Calculated properties

MoO(NH)(OH)Cl2 on Mo/N-terminated β-Mo2N(001); rev-vdW-DF2; minimum Mo(ads)-Mo(surf) bond distance: 2.75 Å; shortest Cl-Mo distance (adsorbate Cl, surface Mo): 2.42 Å; shortest N-Mo distance (adsorbate N, surface Mo): 1.95 Å; shortest O-Mo distance (adsorbate O, surface Mo): 1.98 Å; d_max(Mo-Cl) within the adsorbate: 2.65 Å; Mo–N bond distance in the adsorbate: 1.94 Å
Mo(NO) adsorbed on Mo(111); rev-vdW-DF2 (remark: some starts fell apart, so it may be short-lived); minimum Mo(ads)-Mo(surf) bond distance: 2.54 Å; shortest N-Mo distance (adsorbate N, surface Mo): 2.04 Å; Mo–N bond distance in the adsorbate: 2.12 Å; Mo–O bond distance in the adsorbate: 2.00 Å; N–O bond distance in the adsorbate: 1.39 Å
MoO2Cl2 on Si-terminated tetragonal MoSi2(112) with 19.4 preadsorbed Mo atoms per nm², in-plane cell area 1.24 nm²; rev-vdW-DF2 (remark: the surface itself rearranges; an adsorbed state may be short-lived; it may split as it lands); minimum Mo(ads)-Mo(surf) bond distance: 2.66 Å; shortest Cl-Mo distance (adsorbate Cl, surface Mo): 2.37 Å; shortest O-Mo distance (adsorbate O, surface Mo): 1.97 Å; d_max(Mo-Cl) within the adsorbate: 2.67 Å; d_max(Mo-O) within the adsorbate: 2.07 Å